Calculated properties

## Re₄₇Zr (space group P6̄2m)
DFT (r2SCAN) results
density: 20.59 g/cm³
energy above competing phases: 51 meV/atom
states at Fermi level: 0.78 per eV per atom